Computed values

GeO12Sn3Zn4 in Cm, monoclinic
functional: rigid-ion Morse (force field)
remark: doubtful: the cell and its end members may not have kept one structure
formation energy referenced to the Ibam phases of ZnGeO3 and ZnSnO3: 6.152 meV atom⁻¹